DFT results

DFT-PBEsol gives Pb2Cd2SnSe5 (R3m, #160) (R3m chemical order, 25% hetero-pairs) (remark: doubtful) an energy difference ΔE with respect to the R-3m arrangement having 0% dissimilar-atom pairs of -3.880 meV per atom.